near-interfacial F_i defect in an a-Al₂O₃/a-InGaZn₄O₇ stack, within amorphous Al₂O₃, 3.7 Å off interface 1, attached to 1 Al in charge state q = +1, to 2 Al in charge state q = -1
functional: HISS
remark: one site in one model; a metastable level in HSE06; includes a wider rearrangement of the stack; involves a charge at which the stack's own anions bond to each other; the defect moves or rebonds away from this site; its depth differs with its charge; the same calculation in HSE06 missed its lab check
ε(+1/0) − E_VBM, a-InGaZn₄O₇: 1.85 eV

a-InGaZnO (In:Ga:Zn = 1:1:2), O atom (bonded to 1 In, 1 Ga and 1 Zn; to 1 In, 1 Ga and 2 Zn without the defect; 2.45 Å from the defect) at an O vacancy (charge +2; the missing O was bonded to 2 In, 1 Ga and 1 Zn; nearest metals In at 2.3 Å, Zn at 2.5 Å, Ga at 2.8 Å, In at 2.8 Å and Ga at 3.0 Å)
functional: LAK on r²SCAN geometries
remark: such values missed their lab check; a learned potential made the glass
¹⁷O C_Q: 4.63 MHz

MoSi₂ (I4/mmm, No. 139), cleavage along a (001) plane doped with Si at Mo sites, C11b structure, Si coverage 2.44 nm⁻² (1 per 4 primitive cells of the plane), charge-neutral cell, cleaved across a 1.33 Å interplanar gap, Si-terminated on both faces
functional: r²SCAN+rVV10 on r²SCAN geometries
remark: not checked against measurements
segregation energy per Si atom from the bulk to the relaxed fracture surface (negative for an embrittler): -2.95 eV
relative change in relaxed work of separation with respect to the pure crystal: -21.0 %
Griffith work of fracture after relaxation (both fracture surfaces together): 4.32 J/m²

amorphous oxide of In and Ga in the atomic ratio 1:2, Ga atom (bonded to 4 O at 1.84 to 1.87 Å), pristine, quenched model 5
functional: r2SCAN
remark: such values missed their lab check; a learned potential made the glass
⁷¹Ga quadrupole coupling constant (C_Q): -18.3 MHz
quadrupole asymmetry parameter η: 0.46

Zn diffusion along the Σ13 (31-40)[0001] symmetric tilt grain boundary in hcp Ru
functional: r2SCAN
remark: this method missed its lab check
relative energy of substitutional Zn, referenced to the most stable Zn state there: 0.00 eV
energy of the Zn–vacancy complex on Ru sites above the most stable Zn configuration there: 1.17 eV
E(Zn interstitial or interstitialcy) − E(most stable Zn state there): 1.79 eV

a-InGaZnO (In:Ga:Zn = 5:1:6), O vacancy holding one H (charge 0; as H on metal; the missing O was bonded to 2 In and 2 Zn; nearest metals Zn at 1.9 Å, In at 2.0 Å, In at 2.0 Å, Zn at 2.3 Å and Zn at 3.1 Å)
functional: LAK on r²SCAN geometries
remark: not checked against measurements; a learned potential made the glass; it may ionize in a larger cell; this form is never the stable one in HSE06
rms width of the whole ESR spectrum from In, Ga and H hyperfine coupling: 253.4 mT
root-mean-square width of the entire electron spin resonance spectrum arising from indium, gallium and hydrogen hyperfine interactions (neglecting the nucleus that broadens it most): 30.3 mT
normalized participation ratio of the spin density (~160-atom cell): 0.063

bare (001)-oriented monoclinic ZrO₂ surface, ordered monolayer of the sulfonic acid C8H18O3S (R-SO3H → RSO3* + H*, R = octyl, H* on a surface anion), molecular coverage 2.48 nm⁻², 2 per periodic cell
functional: optB88-vdW on rev-vdW-DF2 geometries
remark: not checked against measurements; the surface may rebuild to a lower form; includes a rearrangement of the surface
per-molecule reaction energy ΔE_r (from the uncoated surface and gaseous reactant, ΔE_r < 0 favorable): -3.70 eV

amorphous In-Ga-Zn oxide (In:Ga:Zn = 1:4:1), Ga atom (bonded to 4 O; to 5 O without the defect; 3.66 Å from the defect) at an O vacancy (charge 0; the missing O was bonded to 3 Ga; nearest metals Ga at 1.4 Å, Ga at 1.7 Å, Ga at 2.0 Å, Ga at 3.3 Å and Ga at 3.7 Å)
functional: HSE06 on r²SCAN geometries
remark: such values missed their lab check; a learned potential made the glass; includes a lasting rearrangement of the glass
⁷¹Ga quadrupole coupling constant (C_Q): 16.3 MHz

BN/CuInP₂Se₆ heterostructure (monolayer on polar monolayer), √7×√7 on 1×1 coincidence cells with 19° rotation, polar layer strained, dipole flipped from away from BN to toward it
functional: optB86b-vdW
remark: not checked against measurements; sensitive to the choice of valence shells
area-normalized energy change: -0.96 meV Å⁻²

the gas-phase dissociative ionization e⁻ + LaH(OiPr)2 → La(OiPr)2 + H⁺ + 2 e⁻
functional: PBE0-D3(BJ)//ωB97X-D3(BJ)
remark: not checked against measurements
thermodynamic threshold energy at 0 K: 16.27 eV

rutile GeO₂, Ga replacing Ge, net spin moment: 1 μB for charge 0, 0 μB for charge -1
functional: HSE06 + one-dimensional multiphonon theory
remark: from an extrapolated curve; near or past the s-wave limit, so it only shows fast capture; such values missed their lab check badly, and real capture can be far faster
hole-capture cross section of the -1 charge state at 300 K, direct multiphonon process: 2.6e-14 cm²
hole-capture cross section of the -1 charge state at 150 K, direct multiphonon process: 1.2e-14 cm²
hole-capture cross section of the -1 charge state at 450 K, direct multiphonon process: 4.6e-14 cm²
direct multiphonon rate coefficient for hole capture at T = 300 K into the defect with initial charge q = -1: 2.7e-07 cm³/s
activation energy of the hole capture cross section near 300 K for charge state -1: 0.04 eV

OH-terminated α-cristobalite SiO₂(101) with 4.9 single Si-OH groups per nm², band of the C-C stretch of CH3 bonded to C (mixed with the rock of CH3 bonded to C; the higher in wavenumber of 2 such; one mode per cell) at the reacting site before the step O-Hf(NEtMe)(OH)2* + H2O → O-Hf(OH)3* + HNEtMe (earlier: Hf(NEtMe)4 binds at O-H and loses NEtMe as HNEtMe, then H2O replaces the grafted group's NEtMe with OH, releasing HNEtMe (twice)), cell covering 1.6 square nanometres
functional: PBEsol
average length of the bonds undergoing the stretching vibration: 1.524 Å

clean (-111)-oriented monoclinic HfO₂ surface, F atom (bonded to 2 Hf of the surface) of the adsorbed product of the step WF6 → WF5* + F*, θ = 0.76 nm⁻²
functional: r²SCAN ΔSCF on r²SCAN+rVV10 geometries
remark: its lab check passed, but had no case like this; the product may have lower forms
binding energy E_b of the fluorine 1s level with respect to the vacuum level of the surface without adsorbates (calibrated to one measured line): 689.39 eV

amorphous oxide of Ga and Zn in the atomic ratio 1:2, Zn atom (bonded to 5 O; 4.00 Å from the defect) at interstitial H (charge -1; as H on metal; nearest metals Zn at 1.6 Å, Zn at 1.6 Å, Ga at 3.0 Å, Zn at 3.5 Å and Zn at 3.6 Å)
functional: LAK on r²SCAN geometries
remark: such values missed their lab check; a learned potential made the glass; usually not the lowest form at this charge; includes a lasting rearrangement of the glass
zinc-67 quadrupolar coupling C_Q: 18.7 MHz

CoCp(CO)2 adsorbed on chlorinated rutile TiO2(110), with 2.6 terminal Cl and 2.6 bridging Cl per nm², intact molecule, surface coverage 0.87 nm^-2
functional: HSE06-D3//r²SCAN+rVV10
remark: not checked against measurements; depends on the slab's thickness
ΔE_ads (negative means binding): -1.17 eV

fluorine-passivated Si₀.₅Ge₀.₅(100)-2×1 surface with a single F bonded to every dimer atom, etch step (*Si)GeF3 + HF(g) → *SiH + GeF4(g) (HF breaking the last Ge-Si back bond; once the site has reacted with 2 F2), at the Ge that starts bonded to F at 1.70, F at 1.76, F at 1.76, F at 2.27 and Si at 2.37 Å, whose 2.37 Å bond breaks, 1.22 nm² cell
functional: transition-state theory on HSE06-D3(BJ)//r²SCAN+rVV10
remark: r2SCAN+rVV10 missed its lab check on barriers; one random arrangement of the alloy
base-10 logarithm of the reaction rate in s⁻¹ per unoccupied site, starting from the gaseous reactant at 1 Torr and 25 °C: -26.8
base-10 logarithm of the reaction rate in s⁻¹ per unoccupied site, starting from the gaseous reactant at 1 Torr and 250 °C: -14.2
base-10 logarithm of the reaction rate in s⁻¹ per unoccupied site, starting from the gaseous reactant at 1 Torr and 600 °C: -7.4
log10(k/s⁻¹) for barrier crossing from the adsorbed state at 25 °C: -20.6
log10(k/s⁻¹) for barrier crossing from the adsorbed state at 250 °C: -6.5

Si–Si bond cleavage by water in the Si cluster model Si(SiH₃)(OH)₂-SiH₃ in the aqueous phase, 4 additional explicit water molecules, pure water, associative pathway, not the lowest one found
functional: ωB97M-V/SMD//B3LYP-D4
remark: this method missed its lab check
overall free-energy barrier ΔG‡ (25 °C, largest climb from the reactants or any earlier minimum): 89.7 kJ/mol

fluorinated m-HfO₂(-111) with 18.3 F/nm², reaction Hf* + 4 F* + HCl(g) → Hf vacancy + HfF3Cl(g) + HF(g) at a top Hf atom (originally bonded to 6 F; already out on the surface, 6.3 Å from its lattice site), on a reconstructed surface, cell area 1.31 nm²
functional: RPBE//r²SCAN+rVV10
remark: r2SCAN+rVV10 missed its lab check on which materials etch; the surface has many rebuilt forms, and lower ones may exist; the surface is metastable, as it has a lower form
net reaction energy per atom removed: 1.11 eV

amorphous Ga2O3, Ga atom (with a share of the trapped electrons; neighbours O at 1.82, 1.88 and 1.93 Å; nearest metal Ga at 2.43 Å; 1.99 Å from the defect) at an O vacancy holding one H (charge -1; as H on metal; the missing O was bonded to 3 Ga; nearest metals Ga at 1.9 Å, Ga at 1.9 Å, Ga at 2.0 Å, Ga at 2.6 Å and Ga at 3.2 Å)
functional: r2SCAN
remark: not checked against measurements; a learned potential made the glass; metals trap two of the electrons; without the cell's charged background, about 0.2 eV higher per unit of positive charge; with the core hole its sign may differ
initial-state gallium 1s core-electron binding energy minus its mean value in the film without defects: -0.39 eV
change in the atom's initial-state Ga 1s binding energy on introducing the defect: -0.55 eV

gaseous SiCl2(NiPr2), name: dichloro(diisopropylamido)silicon
functional: binary-encounter-Bethe (BEB) theory on G0W0 levels//ωB97X-D3(BJ)
remark: not checked against measurements
k_iz (Maxwellian, T_e = 2 eV): 7.4e-16 m³/s
k_iz (Maxwellian, T_e = 3 eV): 5.9e-15 m³/s
k_iz (Maxwellian, T_e = 5 eV): 3.9e-14 m³/s
k_iz (Maxwellian, T_e = 10 eV): 2.1e-13 m³/s

gallium interstitial in amorphous HfO₂, q = +1, E_F = E_g/2 above the VBM, average of the lowest-energy sites of all cells
functional: PBEsol on r²SCAN geometries
remark: not checked against measurements; a learned potential made the glass; the glass settled further in some cells; this method may prefer other sites
solution energy referenced to bulk Ga: 0.66 eV
E_sol vs. isolated Ga atom: -2.40 eV

Zn₂SnO₄ (P₄₁₂₂) with Ge at 3.1×10²¹ cm⁻³ on 25% of Sn sites, neutral dopants on a regular lattice, r2SCAN cell of the dopant-free crystal, SOC off
functional: r2SCAN
remark: not checked against measurements
CB velocity ratio (doped/undoped, corrected for zone folding, at the E_F expected for 1 e⁻ per dopant): 1
spectral weight of the unfolded conduction band at the hypothetical E_F for n = N_dopant: 98 %
Ge-projected weight of the conduction band at the E_F expected for one electron per dopant: 4.9 %
fraction of the conduction band on the replaced host atom prior to doping, at the filling level for one electron per dopant: 5.5 %

a-InGaZnO (In:Ga:Zn = 1:1:4), Ga atom (bonded to 4 O; 2.94 Å from the defect) at an O vacancy (charge +2; the missing O was bonded to 1 In, 1 Ga and 2 Zn; nearest metals Zn at 2.1 Å, Zn at 2.3 Å, Ga at 2.3 Å, In at 2.6 Å and Ga at 2.9 Å)
functional: r2SCAN
remark: such values missed their lab check; a learned potential made the glass
⁷¹Ga quadrupole coupling constant (C_Q): -12.4 MHz
quadrupole asymmetry parameter η: 0.54

TiSi2 (Cmcm), interstitial C next to a vacancy of Ti
functional: r2SCAN
remark: not checked against measurements; only metastable, as the same atoms are lower as a pair
formation energy relative to the most stable C site in the extreme Ti-rich limit, where a native defect has zero formation energy: 2.92 eV
formation energy relative to the most stable C site in the extreme Si-rich limit, where a native defect has zero formation energy: 0.06 eV
defect formation energy relative to the lowest-energy C site, with chemical potentials halfway between their extremes: 1.09 eV

Si(100)-(2×1), with one H on each dimer atom, those unreacted Si-H bonds that were held in place (2 per cell) around the step Si-H* + Ru(EtCp)(dmpd) → Si-Ru(EtCp)* + Hdmpd (dmpd = 2,4-dimethylpentadienyl), 1.2 nm² cell
functional: finite-field PBEsol
remark: not checked against measurements; each bond is taken as a local mode
total integrated IR intensity of their stretching bands before the step (out-of-plane polarization): 27 km/mol

rhombohedral Bi2Se3 (R-3m), Pd on Bi's site
functional: r²SCAN+rVV10
remark: this charge state isn't settled
shortest Pd–Se separation, defect charge -1: 2.50 Å
off-center distance of the Pd dopant, charge state -1: 0.33 Å

θ-Al₂O₃ (C2/m, No. 12), vacancy–Y defect pair (v_Al–Y_Al), in the energetically most favorable arrangement on its migration route
functional: PBEsol
remark: a rival form or path lies close; not checked against measurements
lowest eigenvalue of the elastic dipole tensor in charge state -3, with the Fermi level at the VBM (positive for lattice expansion): -7.5 eV
intermediate principal component of the defect elastic dipole in charge state -3, Fermi energy at the valence-band maximum, positive for a defect that expands the host: 17.5 eV
P_max(q = -3, E_F = E_VBM), largest eigenvalue of the elastic dipole tensor (positive = expansion): 28.0 eV

in-plane migration of the substitutional Cl plus Al-site vacancy pair along the Σ3 (112)[1-10] symmetric tilt boundary of RhAl with the CsCl structure
functional: RPBE
remark: not checked against measurements
diffusion barrier along [1-10]: 2.53 eV
diffusion barrier along [11-1]: 3.16 eV
minimum migration barrier over directions, relative to the bulk value: 0.53 eV
migration barrier in the easiest direction minus the bulk's, plus the segregation energy: -0.52 eV

amorphous oxide of In and Ga in the atomic ratio 1:1, O atom (neighbours Ga at 1.84 Å (which has 4 O), Ga at 1.86 Å (4 O), In at 2.16 Å (5 O); 3.61 Å from the defect) at an O vacancy (charge +2; the missing O was bonded to 1 In and 2 Ga; nearest metals Ga at 1.8 Å, In at 1.9 Å, Ga at 2.9 Å, Ga at 3.2 Å and In at 3.7 Å)
functional: LAK on r²SCAN geometries
remark: such values missed their lab check; a learned potential made the glass; the sign means little, as η is near 1
¹⁷O C_Q: 4.77 MHz
quadrupole asymmetry parameter η: 0.94

hydrogenated a-Si containing 10 atomic percent hydrogen (represented by H₁₂Si₁₀₈), reaction Si-Si + HBr → Si-Br + H-Si of one molecule with one Si-Si bond, at one 2.43 Å bond selected for its low-energy transition state, attacked Si coordinated to 4 Si, leaving Si to 4 Si at 94°, 104° and 126° to that bond
functional: rev-vdW-DF2 on r²SCAN+rVV10 geometries
remark: the same calculation in r2SCAN+rVV10 missed its lab check on reaction energies; a learned potential made the glass; other bonds change too; some cells of the glass have a lower form
energy of reaction from the separated gas molecule and glass, negative when energetically favored: -0.66 eV

hexagonal La2O3 (P-3m1), Hf on La's site next to Hf on La's site, charge +1, spin 1/2, about C1 symmetry, nucleus: O with 1 Hf at 2.05 Å and 3 La at 2.39 to 2.46 Å, 2.05 Å from the atom with the most spin, mean of 2 alike
functional: HSE06
remark: this charge is never the stable one; the sign means little, as η is near 1
electric quadrupole interaction constant eQV_zz/h of O-17: 0.60 MHz
η: 0.94

HCO adsorbed on Rh(111) precovered with 1.9 (MeCp) per nm², 1.57 nm² cell
functional: rev-vdW-DF2
shortest interfacial C–Rh bond, adsorbate C to surface Rh: 2.07 Å
shortest interfacial O–Rh bond, adsorbate O to surface Rh: 2.10 Å
intra-adsorbate C–H bond length: 1.11 Å
intra-adsorbate C–O bond length: 1.30 Å